Within TASK on r²SCAN+rVV10 geometries, a ferroelectric Pca2_1 ZrO2(111) film sandwiched between Ru(0001) electrodes under short-circuit conditions (6 cation planes thick, hcp Ru strained to fit the film, abrupt single-domain model, polarization counted from cubic fluorite, with 1/2 H added for each outermost cation at its top interface, at the top electrode) (remark: the same calculation in r2SCAN+rVV10 missed its lab check; includes any change in the interface's bonding) is found to have an electron barrier change ΔΦ_n upon polarization switching (away from the electrode minus toward it) of 0.03 eV. a shorted thin-film capacitor of wurtzite-structured Al0.67Sc0.33N(0001) with Ti-terminated TiN(111) as top and bottom electrodes (8 cation planes thick, ordered alloy with zigzag chains of the rarer cation, rock-salt TiN strained to fit the film, abrupt single-domain model, with Nb in place of the metal of the electrode's first plane at its top interface, at the bottom electrode) was studied in TASK on r²SCAN+rVV10 geometries (remark: the same calculation in r2SCAN+rVV10 missed its lab check; the electrode is strained by up to 5.6%; includes any change in the interface's bonding), where its electron barrier change ΔΦ_n upon polarization switching (away from the electrode minus toward it) equals -1.18 eV. Within RPBE on r²SCAN+rVV10 geometries, a ferroelectric Pca2_1 Hf0.5Zr0.5O2(001) film sandwiched between Mo(110) electrodes under short-circuit conditions (8 cation layers, chemically ordered alloy, +2% biaxial epitaxial strain, body-centered cubic Mo strained into lattice match with the film, sharp-interface monodomain model, P relative to Fm-3m fluorite) (remark: the same calculation in r2SCAN+rVV10 missed its lab check; includes any change in the interface's bonding) is found to have an electron barrier change ΔΦ_n upon polarization switching (away from the electrode minus toward it) of -0.15 eV. a polar o-phase (Pca21) Hf0.5Zr0.5O2 (111) layer between two grounded Pt (111) contacts (6 cation planes thick, ordered alloy, fcc Pt strained to fit the film, abrupt single-domain model, polarization counted from cubic fluorite, with W in place of all the outermost cations and 1 O added for each outermost cation at its top interface, at the top electrode) was studied in RPBE on r²SCAN+rVV10 geometries (remark: the same calculation in r2SCAN+rVV10 missed its lab check; an electrode reconstructed; sensitive to spin; includes any change in the interface's bonding), where its electron barrier change ΔΦ_n upon polarization switching (away from the electrode minus toward it) equals 0.34 eV. a shorted thin-film capacitor of wurtzite-structured Ga0.67Sc0.33N(0001) with Al-terminated IrAl(001) as top and bottom electrodes (8 cation layers thick, ordered alloy with zigzag minority-cation chains, CsCl-type IrAl strained to match the film, abrupt interfaces, single domain) was studied in r²SCAN+rVV10 (remark: this method missed its lab check; includes any change in the interface's bonding), where its electron barrier change ΔΦ_n upon polarization switching (away from the electrode minus toward it) equals -1.29 eV and its λ_eff equals -0.046 Å. a polar o-phase (Pca21) Hf0.5Zr0.5O2 (111) layer between two grounded Ir (111) contacts (6 cation planes thick, ordered alloy, fcc Ir strained to fit the film, abrupt single-domain model, polarization counted from cubic fluorite, with 1/2 N added for each outermost cation at its top interface, at the top electrode) was studied in LDA on r²SCAN+rVV10 geometries (remark: the same calculation in r2SCAN+rVV10 missed its lab check; includes any change in the interface's bonding), where its electron barrier change ΔΦ_n upon polarization switching (away from the electrode minus toward it) equals 0.47 eV. Within r²SCAN+rVV10, ferroelectric orthorhombic (Pca2_1) Hf0.5Zr0.5O2(001) sandwiched between RuAl(110) electrodes under short-circuit conditions (8 cation planes thick, ordered alloy, CsCl-type RuAl strained to fit the film, abrupt single-domain model, polarization counted from cubic fluorite, with 1 O removed for each outermost cation at its top interface, at the top electrode) (remark: this method missed its lab check; includes any change in the interface's bonding) is found to have an electron barrier change ΔΦ_n upon polarization switching (away from the electrode minus toward it) of 1.16 eV and a λ_eff of 0.105 Å. a ferroelectric Pca2_1 Hf0.5Zr0.5O2(001) film sandwiched between Ti(0001) electrodes under short-circuit conditions (8 cation layers, ordered alloy, hcp Ti strained to match the film, abrupt interfaces, single domain, polarization referenced to cubic fluorite) was studied in TASK on r²SCAN+rVV10 geometries (remark: the same calculation in r2SCAN+rVV10 missed its lab check; includes any change in the interface's bonding), where its electron barrier change ΔΦ_n upon polarization switching (away from the electrode minus toward it) equals 0.54 eV. a shorted capacitor of tetragonal (P4mm) PbTiO3 (001) between Fe(001) electrodes (17 cation planes thick, ending in PbO, bcc Fe strained to fit the film, abrupt single-domain model) was studied in r²SCAN+rVV10 (remark: this method missed its lab check; carriers spilled into the film in r2SCAN+rVV10, so barriers and fields reflect a pinned band edge, not the interface; electrons in the film probably pin an interface's barrier; includes any change in the interface's bonding), where its electron barrier change ΔΦ_n upon polarization switching (away from the electrode minus toward it) equals 0.63 eV. Within r²SCAN+rVV10, a shorted capacitor of polar (Pca21) Hf0.5Zr0.5O2 (001) between Ti-ended TiN(111) electrodes (8 cation planes thick, ordered alloy, rock-salt TiN strained to fit the film, abrupt single-domain model, polarization counted from cubic fluorite, with Zr in place of all the outermost cations at its top interface, at the top electrode) (remark: this method missed its lab check; electrons in the film probably pin an interface's barrier; includes any change in the interface's bonding) is found to have an electron barrier change ΔΦ_n upon polarization switching (away from the electrode minus toward it) of 0.63 eV. Within r²SCAN+rVV10, a shorted capacitor of polar (Pca21) ZrO2 (001) between W(110) electrodes (10 cation planes thick, bcc W strained to fit the film, abrupt single-domain model, polarization counted from cubic fluorite) (remark: this method missed its lab check; includes any change in the interface's bonding) is found to have an electron barrier change ΔΦ_n upon polarization switching (away from the electrode minus toward it) of -0.29 eV and a λ_eff of -0.023 Å. Within PBEsol on r²SCAN+rVV10 geometries, a ferroelectric Pca2_1 ZrO2(001) film sandwiched between Ti-terminated TiN(111) electrodes under short-circuit conditions (t_FE = 10 cation layers, B1-TiN strained to the FE lattice, abrupt monodomain model, P vs. cubic fluorite) (remark: the same calculation in r2SCAN+rVV10 missed its lab check; a band edge is near the Fermi level in r2SCAN+rVV10, so carriers may spill into the film; electrons in the film probably pin an interface's barrier; includes any change in the interface's bonding) is found to have an electron barrier change ΔΦ_n upon polarization switching (away from the electrode minus toward it) of 0.55 eV. a ferroelectric Pca2_1 HfO2(111) film sandwiched between Ru(0001) electrodes under short-circuit conditions (6 cation planes thick, hcp Ru strained to fit the film, abrupt single-domain model, polarization counted from cubic fluorite, with 1 O removed for each outermost cation at its top interface, at the top electrode) was studied in r²SCAN+rVV10 (remark: this method missed its lab check; includes any change in the interface's bonding), where its electron barrier change ΔΦ_n upon polarization switching (away from the electrode minus toward it) equals 0.28 eV and its λ_eff equals 0.039 Å. Within TASK on r²SCAN+rVV10 geometries, a short-circuited Mo(110)/wurtzite Al0.67Sc0.33N(0001)/Mo(110) capacitor (8 cation planes thick, ordered alloy with zigzag chains of the rarer cation, bcc Mo strained to fit the film, abrupt single-domain model, with W in place of the metal of the electrode's first plane at its top interface, at the top electrode) (remark: the same calculation in r2SCAN+rVV10 missed its lab check; includes any change in the interface's bonding) is found to have an electron barrier change ΔΦ_n upon polarization switching (away from the electrode minus toward it) of -0.52 eV. a short-circuited Pt(111)/wurtzite AlN(0001)/Pt(111) capacitor (8 cation planes thick, fcc Pt strained to fit the film, abrupt single-domain model, with 1 N removed and 1 O added for each outermost cation at its top interface, at the bottom electrode) was studied in LDA on r²SCAN+rVV10 geometries (remark: the same calculation in r2SCAN+rVV10 missed its lab check; an electrode reconstructed; includes any change in the interface's bonding), where its electron barrier change ΔΦ_n upon polarization switching (away from the electrode minus toward it) equals -0.03 eV. t-PbZr0.5Ti0.5O3(001) (space group P4mm) between TiC(001) electrodes in short circuit (17 cation planes thick, ending in PbO, ordered alloy, rock-salt TiC strained to fit the film, abrupt single-domain model) was studied in PBEsol with a finer k-mesh on r²SCAN+rVV10 geometries (remark: the same calculation in r2SCAN+rVV10 missed its lab check; the electrode is strained by up to 7.7%; a band edge is near the Fermi level in r2SCAN+rVV10, so carriers may spill into the film; includes any change in the interface's bonding), where its electron barrier change ΔΦ_n upon polarization switching (away from the electrode minus toward it) equals 1.32 eV. Within RPBE on r²SCAN+rVV10 geometries, a shorted capacitor of wurtzite Al0.67Sc0.33N (0001) on Mo(110) and under Ti-ended TiN(111) (8 cation planes thick, ordered alloy with zigzag chains of the rarer cation, bcc Mo and rock-salt TiN strained to fit the film, abrupt single-domain model, at the bottom electrode) (remark: the same calculation in r2SCAN+rVV10 missed its lab check; the top electrode is strained by up to 5.6%; includes any change in the interface's bonding) is found to have an electron barrier change ΔΦ_n upon polarization switching (away from the electrode minus toward it) of -0.32 eV. a ferroelectric Pca2_1 Hf0.5Zr0.5O2(111) film sandwiched between Ru(0001) electrodes under short-circuit conditions (6 cation planes thick, ordered alloy, hcp Ru strained to fit the film, abrupt single-domain model, polarization counted from cubic fluorite, with Mo in place of the metal of the electrode's first plane at its top interface, at the bottom electrode) was studied in TASK on r²SCAN+rVV10 geometries (remark: the same calculation in r2SCAN+rVV10 missed its lab check; includes any change in the interface's bonding), where its electron barrier change ΔΦ_n upon polarization switching (away from the electrode minus toward it) equals -0.30 eV. t-PbZr0.5Ti0.5O3(001) (space group P4mm) between TiN(001) electrodes in short circuit (16 cation planes thick, ending in (Zr,Ti)O2 below and PbO above, ordered alloy, rock-salt TiN strained to fit the film, abrupt single-domain model, at the top electrode) was studied in r²SCAN+rVV10 (remark: this method missed its lab check; the electrode is strained by up to 5.5%; sensitive to spin; carriers spilled into the film in r2SCAN+rVV10, so barriers and fields reflect a pinned band edge, not the interface; electrons in the film probably pin an interface's barrier; includes any change in the interface's bonding), where its electron barrier change ΔΦ_n upon polarization switching (away from the electrode minus toward it) equals -0.37 eV. a ferroelectric Pca2_1 Hf0.5Zr0.5O2(001) film sandwiched between W(110) electrodes under short-circuit conditions (8 cation planes thick, ordered alloy, bcc W strained to fit the film, abrupt single-domain model, polarization counted from cubic fluorite, with 1/2 O removed and 1/2 N added for each outermost cation at its top interface, at the bottom electrode) was studied in TASK on r²SCAN+rVV10 geometries (remark: the same calculation in r2SCAN+rVV10 missed its lab check; includes any change in the interface's bonding), where its electron barrier change ΔΦ_n upon polarization switching (away from the electrode minus toward it) equals -0.62 eV. Within spin-polarized r²SCAN+rVV10 on geometries relaxed without spin, a shorted capacitor of wurtzite Al0.67Sc0.33N (0001) between Pd(001) electrodes (8 cation planes thick, ordered alloy with zigzag chains of the rarer cation, fcc Pd strained to fit the film, abrupt single-domain model) (remark: the same calculation in r2SCAN+rVV10 missed its lab check; the electrode is strained by up to 6.7%; an electrode reconstructed; includes any change in the interface's bonding) is found to have an electron barrier change ΔΦ_n upon polarization switching (away from the electrode minus toward it) of 0.56 eV. Within PBEsol on r²SCAN+rVV10 geometries, a shorted capacitor of polar (Pca21) ZrO2 (111) between Cr(111) electrodes (6 cation planes thick, bcc Cr strained to fit the film, abrupt single-domain model, polarization counted from cubic fluorite) (remark: the same calculation in r2SCAN+rVV10 missed its lab check; the electrode is strained by up to 6.5%; an electrode reconstructed; sensitive to spin; includes any change in the interface's bonding) is found to have an electron barrier change ΔΦ_n upon polarization switching (away from the electrode minus toward it) of -0.33 eV. Within RPBE on r²SCAN+rVV10 geometries, a polar o-phase (Pca21) Hf0.5Zr0.5O2 (111) layer between two grounded Rh (111) contacts (6 cation planes thick, ordered alloy, fcc Rh strained to fit the film, abrupt single-domain model, polarization counted from cubic fluorite, with 1/2 N added for each outermost cation at its top interface, at the top electrode) (remark: the same calculation in r2SCAN+rVV10 missed its lab check; includes any change in the interface's bonding) is found to have an electron barrier change ΔΦ_n upon polarization switching (away from the electrode minus toward it) of 0.29 eV.